Simulation summary

rutile SnO2 [P42/mnm], Zn on Sn's site next to a vacancy of O | r2SCAN | lowest energy found relative to the nearest-neighbour configuration for defects 3.61 Å apart in charge state 0 1.25 eV | lowest energy found relative to the nearest-neighbour configuration for defects 3.81 Å apart in charge state 0 1.20 eV | lowest energy found relative to the nearest-neighbour configuration for defects 4.26 Å apart in charge state 0 1.33 eV | lowest energy found relative to the nearest-neighbour configuration for defects 4.67 Å apart in charge state 0 0.95 eV | lowest energy found relative to the nearest-neighbour configuration for defects 4.83 Å apart in charge state 0 1.27 eV
trigonal ZnS [No. 156], (101̄0) face, terminated by Zn₂S₂ (out of Zn₃S₃) over Zn₃S₃, from the bulk band edges | r2SCAN | E_vac − E_VBM 6.37 eV; vs experimental value: ZnS (phase not stated): ionisation energy = 7.5 eV (photothreshold)
fibrous red P [P-1], (-111) surface, ending in 12 P over P | r2SCAN+rVV10 | outward relaxation of surface P atoms relative to the slab center 0.02 Å
orthorhombic Mg₂(SeO₃)F₂ [No. 62], V_O, site 4c at 0.16 0.25 0.1 | r2SCAN with HSE06 band edges (remark: further charges may be stable) | charge-state transition level (2+/+) referenced to the VBM 1.83 eV | charge-state transition level (2+/+) under the CBM 4.98 eV | charge-state transition level (+/0) referenced to the VBM 2.60 eV | charge-state transition level (+/0) under the CBM 4.20 eV